Calculated properties

HSE06 + SOC gives electrons in Si2Se3S in Cm a Seebeck coefficient at 600 K (doping 1e+18 per cm³) of -574 μV/K, a Seebeck coefficient at 600 K (doping 1e+19 per cm³) of -377 μV/K, a Seebeck coefficient at 600 K (doping 1e+20 per cm³) of -189 μV/K and a Seebeck coefficient at 600 K (doping 1e+21 per cm³) of -64 μV/K.